First-principles data

Crystal  Symmetry  Functional  Formation energy from the elements [eV/atom]
Bi2FeO6Sc  R-3, #148  vdW-DF-C09  -1.94